crystal & symmetry & system & method & remark & result \\
\hline
Y$_3$In$_3$ZrTe$_8$ (yttrium indium zirconium telluride) & R$\bar{3}$m, rhombohedral & Zr$_{\mathrm{In}}$[0] center, 30 atoms per supercell, pure elements as reference & MS0 & doubtful: it includes the strain energy of another functional's geometry & E$_f$ 0.74 eV \\
Rb$_2$MnBr$_4$ (rubidium manganese bromide) & I4/mmm, tetragonal & Cl$_{\mathrm{Br}}$ center (next to 1 Mn), site fraction 1/16 & PBEsol+DMFT & - & maximum dynamically screened moment of a d shell in the paramagnetic state 4.853 μ_B; maximum short-time (τ = 0) d-shell moment 4.868 μ_B \\
Ti-V-Cr compound TiV$_4$Cr & C2/m, monoclinic & Va$_{\mathrm{Ti}}$[0] center, 24 atoms per supercell, pure elements as reference & PET-OMat-S (machine-learned potential) & doubtful & E$_f$ 2.21 eV \\
rhombohedral BN & - & O$_{\mathrm{N}}$ center, site fraction 1/32 & r2SCAN+rVV10 & doubtful & cell parameter along the c axis 9.629 Å \\